RhLiSe$_2$ [R3m, no. 160] by DFT (r2SCAN) => harmonic average of the effective mass of holes over crystal directions 1.684 m_e
Mn$_2$BeO$_3$ [Imm2, no. 44] by r2SCAN+rVV10 (remark: not the ground state) => harmonic average of the effective mass of holes over crystal directions 0.703 m_e, largest local spin magnetic moment μ$_{spin}$ 4.182 μB
AsSb$_3$STe$_5$ [R3m, no. 160] by r2SCAN+rVV10 => harmonic average of the effective mass of holes over crystal directions 0.142 m_e
ordered Sn$_{0.4}$Si$_{0.4}$Ge$_{0.2}$ [Cm, no. 8] by DFT (r2SCAN) (remark: doubtful: the gap is so narrow that the bands may be inverted) => harmonic average of the effective mass of holes over crystal directions 0.088 m_e